DFT results

Within MACE-MPA-0 (machine-learned potential), rock-salt TaC [Fm-3m] (-1.6% biaxial strain in the (001) plane) is found to have an energy relative to the unstrained cell of 15.74 meV/atom and a mean in-plane stress, positive in tension of -14.64 GPa. Within DFT-PBEsol, Ba1 F1 Si1 [R-3m] is found to have a formation energy of -2.06 eV per atom.